{"compound": "beta-silicon nitride", "system": "rhenium substitutional on silicon (Re(Si)), lowest formation energy configuration for each q", "method": "hybrid DFT (HSE06)", "remark": "the supercell may bias an open shell's anisotropy; not checked against measurements", "change in defect formation energy at -1.5% volumetric strain under hydrostatic deformation, charge state +1, Fermi level at the VBM [meV]": 168, "change in defect formation energy at +1.5% volumetric strain under hydrostatic deformation, charge state +1, Fermi level at the VBM [meV]": -169, "change in defect formation energy at -2% biaxial strain in the (001) plane for charge state +1, with the Fermi level at the VBM [meV]": 227, "change in defect formation energy at +2% biaxial strain in the (001) plane for charge state +1, with the Fermi level at the VBM [meV]": -301, "ΔE_form (-1% strain, uniaxial stress ∥ [100], q = +1, E_F at VBM, most stable orientation) [meV]": -27, "ΔE_form (+1% strain, uniaxial stress ∥ [100], q = +1, E_F at VBM, most stable orientation) [meV]": -103}
{"compound": "hafnium oxide", "space_group": "Pca21", "system": "magnesium substitutional on hafnium (Mg(Hf)), lowest formation energy configuration for each q", "method": "hybrid DFT (HSE06)", "remark": "not checked against measurements", "change in defect formation energy at -1.5% volumetric strain under hydrostatic deformation, charge state -2, Fermi level at the VBM [meV]": 53, "change in defect formation energy at +1.5% volumetric strain under hydrostatic deformation, charge state -2, Fermi level at the VBM [meV]": -53, "change in defect formation energy at -2% biaxial strain in the (001) plane for charge state -2, with the Fermi level at the VBM [meV]": -30, "change in defect formation energy at +2% biaxial strain in the (001) plane for charge state -2, with the Fermi level at the VBM [meV]": -69, "ΔE_f (q = -2, E_F = E_VBM) at -1% strain under uniaxial stress along [100] [meV]": -32, "ΔE_f (q = -2, E_F = E_VBM) at +1% strain under uniaxial stress along [100] [meV]": 24}
{"compound": "β-gallium oxide", "space_group": "C2/m", "system": "tungsten substitutional on gallium (W(Ga)), lowest formation energy configuration for each q", "method": "hybrid DFT (HSE06)", "remark": "the supercell may bias an open shell's anisotropy; not checked against measurements", "change in defect formation energy at -1.5% volumetric strain under hydrostatic deformation, charge state +1, Fermi level at the VBM [meV]": 95, "change in defect formation energy at +1.5% volumetric strain under hydrostatic deformation, charge state +1, Fermi level at the VBM [meV]": -91, "change in defect formation energy at -2% biaxial strain in the (001) plane for charge state +1, with the Fermi level at the VBM [meV]": 180, "change in defect formation energy at +2% biaxial strain in the (001) plane for charge state +1, with the Fermi level at the VBM [meV]": -104, "ΔE_f (q = +1, E_F = E_VBM) at -1% strain under uniaxial stress along [100] [meV]": 6, "ΔE_f (q = +1, E_F = E_VBM) at +1% strain under uniaxial stress along [100] [meV]": -3}
{"compound": "diamond cubic Si", "space_group": "Fd-3m", "system": "Re on Si's site, in its lowest form at each charge", "method": "hybrid DFT (HSE06)", "change in defect formation energy at -1.5% volumetric strain under hydrostatic deformation, charge state -1, Fermi level at the VBM [meV]": 6, "change in defect formation energy at +1.5% volumetric strain under hydrostatic deformation, charge state -1, Fermi level at the VBM [meV]": -6, "formation energy relative to the unstrained crystal at -2% biaxial strain in the (001) plane, most stable orientation, defect charge -1, Fermi energy at the valence band edge [meV]": -99, "formation energy relative to the unstrained crystal at +2% biaxial strain in the (001) plane, most stable orientation, defect charge -1, Fermi energy at the valence band edge [meV]": -188, "ΔE_form (-1% strain, uniaxial stress ∥ [110], q = -1, E_F at VBM, most stable orientation) [meV]": -73, "ΔE_form (+1% strain, uniaxial stress ∥ [110], q = -1, E_F at VBM, most stable orientation) [meV]": -44}